Simulation summary

a free-standing (001) film of 6 cation layers cut from monoclinic (P21/c) Hf0.5Zr0.5O2, Hf and Zr in alternate planes, 2×1 cell, bare, doped with 1 N for O and 1 F for O per 53 Å² cell, dopants in the second cation layer at the face with the lower vacuum level before doping by PBEsol on r²SCAN+rVV10 geometries (remark: the same calculation in r2SCAN+rVV10 missed its lab check) => segregation energy (mid-slab reference, negative values favourable) -0.002 eV per N